Calculated properties

1. film of cubic Ge(100) on tetragonal BaHfN2(001): r²SCAN+rVV10 with HSE06 band edges Ev(Ge) - Ev(BaHfN2) 2.05 eV, Ec(Ge) - Ec(BaHfN2) 0.575 eV